Mg4SeO3 (No. 221) by HSE06 (remark: doubtful: the cell and its end members may not have kept one structure) → energy of mixing from MgO and MgSe in the Fm-3m structure 552.2 meV/atom